Simulation summary

LiLuMgN2 in P3m1 was studied in r2SCAN, where its mass density equals 6.81 g/cm3, its decomposition energy ΔE_d (compound minus competing phases) equals 40 meV per atom and its E_coh equals 4.69 eV per atom.
AuNbO₂Br₄ in #131 was studied in r²SCAN+rVV10, where its mass density equals 3.90 g/cm3, its E_coh equals 3.70 eV per atom and its DOS(E_F) equals 0.407 per eV per atom.
lanthanum platinum silicide (LaPtSi) in #187 was studied in r²SCAN+rVV10, where its mass density equals 9.03 g/cm3, its decomposition energy ΔE_d (compound minus competing phases) equals 35 meV per atom, its E_coh equals 6.25 eV per atom and its DOS(E_F) equals 0.67 per eV per atom.
potassium tantalum sulfide (K₃TaS₄) in #217 was studied in r2SCAN, where its mass density equals 3.04 g/cm3 and its E_coh equals 4.25 eV per atom.
In the lab, Na2SeO4 (Fddd) shows a density of 3.213 g/cm³ (orthorhombic). sodium selenate in #70 was studied in r2SCAN, where its mass density equals 3.26 g/cm3, its decomposition energy ΔE_d (compound minus competing phases) equals -137 meV per atom and its E_coh equals 3.78 eV per atom.
Within r2SCAN, Heusler PrAu₂In is found to have a mass density of 11.92 g/cm3, a decomposition energy ΔE_d (compound minus competing phases) of -30 meV per atom and a DOS(E_F) of 0.38 per eV per atom.
Within r²SCAN+rVV10, ZrBrCl in #164 is found to have a mass density of 4.94 g/cm3, a decomposition energy ΔE_d (compound minus competing phases) of 10 meV per atom and an E_coh of 4.69 eV per atom.
niobium gallium nitride (Nb₃GaN) in #63 was studied in r2SCAN, where its mass density equals 8.29 g/cm3, its decomposition energy ΔE_d (compound minus competing phases) equals 8 meV per atom, its E_coh equals 6.19 eV per atom and its DOS(E_F) equals 0.45 per eV per atom.